Calculated properties

crystal, space group, case, theory, electronic density of states near the Fermi level (within about 0.4 eV) [states/eV per atom]
Hf8CN4, R-3m, "W substituting for Hf (3-fold site), 1 in 32", DFT (PBEsol), 0.433
tetragonal BaCaMg, I4mm, -, HSE06 hybrid DFT, 0.915
cubic Mo₃Ni, Pm3̄n, "point defect Ta_Mo, 1 in 24", DFT (PBEsol), 1.085
tetragonal Mg₆InAl, P4/mmm, -, PBEsol+SOC, 0.417
cubic Ti₃Sn, Pm3̄m, "point defect Sc_Ti, 1 in 24", DFT (PBEsol), 1.436
triclinic TaNb₄VC₃, P1, -, DFT (PBEsol), 0.455
orthorhombic PtPdAl, Pnma, "point defect Hg_Al, 1 in 8", SG4, 0.360
monoclinic La₄RuSn, C2/c, -, DFT (PBEsol), 1.019
monoclinic W₂GeSi₃, P2₁/m, "neutral point defect Vac_W (next to 2 Ge and 8 Si), 24-atom cell", HSE06 hybrid DFT, 0.107
cubic ScHfRuNi, F4̄3m, "point defect Au_Ru, 1 in 8", HSE06 hybrid DFT, 0.537
hexagonal Hf₂PdAl₃, P6₃/mmc, "neutral point defect Al_Hf, 36-atom cell", r2SCAN meta-GGA, 0.637
RuPt2Al4, R-3m, -, r2SCAN meta-GGA, 0.277
WCr4Ga, F-43m, -, DFT (PBEsol), 0.718
Ba2TiMoO6, I4/mmm, "N substituting for O, 1 in 18", r2SCAN meta-GGA, 0.317
B2 VRu, -, "point defect Pd_V, 12.5% Pd", r2SCAN meta-GGA, 1.194
Nb5W2Mo5, C2/m, -, HISS, 0.499